DFT results

## monoclinic LaPdAu₁₁ (space group C2/m, no. 12)
r2SCAN results
absorption of a small sphere in water (400 to 700 nm): 21 μm²/μm³
absorption of a small sphere in water (700 to 1350 nm): 4.4 μm²/μm³

## monoclinic Ba₂Rh₂Ge (space group C2/c, no. 15)
r2SCAN results
absorption of a small sphere in water (400 to 700 nm): 17 μm²/μm³
absorption of a small sphere in water (700 to 1350 nm): 5.6 μm²/μm³

## hexagonal BaPd₃Si₂ (space group P6/mmm, no. 191)
r2SCAN results
absorption of a small sphere in water (400 to 700 nm): 24 μm²/μm³
absorption of a small sphere in water (700 to 1350 nm): 9.1 μm²/μm³

## tetragonal Pd₅PbSi (space group P4/mmm, no. 123)
r2SCAN results
absorption of a small sphere in water (400 to 700 nm): 17 μm²/μm³
absorption of a small sphere in water (700 to 1350 nm): 3.3 μm²/μm³